We ran PBEsol ΔSCF on r²SCAN+rVV10 geometries on a C atom (in C7H8OSi; bonded to H and 2 C; one of 5 alike) of the adsorbed product of the step O-H* + O-SiPh(OMe)2* → (O)2SiPh(OMe)* + MeOH (earlier: SiPh(OMe)3 binds at O-H and loses OMe as MeOH) on amorphous SiO2 with a surface OH density of 4.1 nm⁻² (θ = 0.69 nm⁻²) (remark: its lab check passed, but had no case like this; one small patch, and a learned potential made the glass; the surface is metastable, as it has a lower form; the product may have lower forms) and found that its C 1s core-electron binding energy (CEBE) from the adsorbate-free substrate's vacuum level on a scale anchored to one measured line is 290.34 eV.